Computed values

| Crystal | Space group | Case | Functional | Remark | Result |
|---|---|---|---|---|---|
| IrCu2Al3 | P-3m1 | - | MACE-MPA-0 (machine-learned potential) | - | Hill shear modulus 46.88 GPa; E_VRH 128.7 GPa; elastic constant C11 255.9 GPa; elastic constant C12 130.4 GPa; elastic constant C13 105.3 GPa; elastic constant C33 322.1 GPa |
| Ga4Al4Se7S | P3m1 | +1.5% biaxial strain in the (0001) plane | HSE06+D3 | - | a-axis lattice constant 3.782 Å; lattice parameter c 32.73 Å; volumetric mass density 3.981 g/cc; mean nearest-neighbour (NN) spacing 2.449 Å; shortest Ga nearest-neighbour distance 2.388 Å; maximum first-shell bond length around gallium 2.496 Å |
| CrGeO4 | P-421m | on the lattice of MoGeO4 | vdW-DF-cx | - | near-Fermi-level density of states (DOS, window half-width ≈ 0.4 eV) 0.235 states/eV per atom; degree of spin polarisation around EF 99.49 %; largest on-site spin moment 2.095 μ_B |
| C3H3P7S3 | P-1 | - | optB88-vdW | doubtful: it includes the strain energy of another functional's geometry | ΔEf 0.1 eV per atom |
| Cs4MgCdPb2 intermetallic | No. 12 | - | SOGGA | doubtful: the gap is so narrow that the bands may be inverted | harmonic mean of the directional hole effective masses 0.476 m_e |
| LiZrCoPb intermetallic | No. 93 | - | HSE06 hybrid DFT | - | magnetization M 0.4 μB per atom |
| MoPtGa intermetallic | No. 65 | - | r2SCAN meta-GGA | - | volume 15 A^3/atom |
| Zn5CdGeO8 | No. 71 | - | ωB97X | - | computed band gap Eg 7.2 eV |
| Tl2Sc2As2O | No. 139 | - | DFT-LDA | doubtful: it includes the strain energy of another functional's geometry | ΔEf -1.4 eV per atom |
| Ga3AlN2As2 | Pm | -2% biaxial strain in the (001) plane | HSE06 hybrid DFT | - | near-Fermi-level density of states (DOS, window half-width ≈ 0.2 eV) 0.014 states/eV per atom |
| Ti3Co5Al4 intermetallic | No. 25 | - | GGA-PBEsol | - | maximum first-shell bond length around aluminum 3.212 Å |
| Na5InF8 (sodium indium fluoride) | No. 166 | - | GGA-PBEsol | - | Hill shear modulus 12.05 GPa; E_VRH 32.60 GPa; elastic constant C11 54.00 GPa; elastic constant C12 31.98 GPa; elastic constant C13 23.72 GPa |